DFT results

formula  space group  functional  result
Pd3Au3Cu3In2Sn  P-1  DFT-PBEsol  formation energy from the elements -0.3 eV per atom
NaBeN  Cmce  DFT-PBEsol  average electron effective mass 0.32 m0